PBEsol gives WCu5 (space group P6322) a lattice constant a of 4.451 Å, a lattice constant c of 8.540 Å, a density of 11.37 g/cm³, a mean distance to the nearest neighbour of 2.556 Å and a shortest distance between two atoms of 2.542 Å. PBEsol gives a (0001) film of NbSi2 (about 9 Å thick) a lattice constant a of 4.769 Å, a lattice constant b of 8.259 Å, a mean distance to the nearest neighbour of 2.565 Å and a height between the outermost atoms of 6.608 Å. PBE+D3(BJ) gives Al15SnTe4Se4S8 (space group P3m1, no. 156) a lattice constant a of 7.445 Å and a lattice constant c of 16.13 Å. r²SCAN gives a titanium-for-vanadium substitution (Ti_V) (8-fold site) in γ-LiV2O5 (substituted fraction x = 1/8) a lattice constant a of 7.555 Å, a lattice constant b of 6.601 Å, a lattice constant c of 7.523 Å, a mean distance from the doped site to its nearest neighbour of 1.730 Å and a change in volume per atom of 0.195 %. rVV10 predicts that SnGeF4 (space group P2_1, no. 4) has a lattice constant a of 5.335 Å, a lattice constant b of 4.605 Å, a lattice constant c of 8.041 Å, a density of 4.495 g/cm³, a mean distance to the nearest neighbour of 2.031 Å and a β of the conventional cell of 90.23 °. PBEsol gives Sb substituting for Si (next to 3 C) in GeSi3C3Sn (space group P3m1) (1 in 12) a lattice constant a of 3.406 Å, a lattice constant c of 11.45 Å, a mean distance from the doped site to its 3 nearest neighbours of 2.234 Å and a change in volume per atom of 2.834 %. PBEsol predicts that a zinc-for-gallium substitution (Zn_Ga) in Ti5Ga3 (space group P6_3/mcm, no. 193) (doped with 16.7% zinc) has a lattice constant a of 7.540 Å, a lattice constant c of 5.211 Å, a mean distance from the doped site to its 11 nearest neighbours of 2.761 Å and a change in volume per atom of -0.333 %. PBEsol predicts that a chlorine-for-oxygen substitution (Cl_O) in zincblende zinc oxide (doped with 6.25% chlorine) has a lattice constant a of 4.614 Å, a mean distance from the doped site to its 4 nearest neighbours of 2.397 Å and a change in volume per atom of 4.174 %. PBE+D3(BJ) gives TaSTe (space group R3m, no. 160) a lattice constant a of 3.467 Å, a lattice constant c of 18.96 Å, a density of 8.595 g/cm³, a mean distance to the nearest neighbour of 2.574 Å and a mean spacing of the layers of 6.322 Å. LDA gives Zn substituting for Ga in GaBP2 (space group R3m) (1 in 7) a lattice constant a of 3.456 Å, a lattice constant c of 17.60 Å, a mean distance from the doped site to its 4 nearest neighbours of 2.234 Å and a change in volume per atom of -1.067 %. PBE gives a selenium-for-antimony substitution (Se_Sb) in In3P2Sb (space group P3m1, no. 156) (substituted fraction x = 1/4) a lattice constant a of 4.364 Å, a lattice constant c of 10.73 Å, a mean distance from the doped site to its 4 nearest neighbours of 2.789 Å and a change in volume per atom of -0.439 %. PBE predicts that a tantalum-for-hafnium substitution (Ta_Hf) in Hf2TiN3 (space group Immm, no. 71) (doped with 25% tantalum) has a lattice constant a of 3.141 Å, a lattice constant b of 4.423 Å, a lattice constant c of 9.424 Å, a mean distance from the doped site to its 6 nearest neighbours of 2.221 Å and a change in volume per atom of -1.516 %. PBEsol gives a silicon-for-aluminum substitution (Si_Al) (4-fold site) in Al2NP (space group R3m, no. 160) (doped with 25% silicon) a lattice constant a of 3.414 Å, a lattice constant c of 17.22 Å, a mean distance from the doped site to its nearest neighbour of 1.768 Å and a change in volume per atom of -3.101 %. r²SCAN predicts that Zr substituting for Nb in Ta4NbN5 (space group P-6m2) (1 in 4) has a lattice constant a of 2.947 Å, a lattice constant c of 14.43 Å, a mean distance from the doped site to its 6 nearest neighbours of 2.279 Å and a change in volume per atom of 0.641 %. r²SCAN gives W2MoCrC4 (space group Pmm2, no. 25) a lattice constant a of 2.881 Å, a lattice constant b of 5.569 Å and a lattice constant c of 4.964 Å. PBE gives Ba2ZrNbO6 (space group P4/mmm, no. 123) a lattice constant a of 4.171 Å and a lattice constant c of 8.365 Å.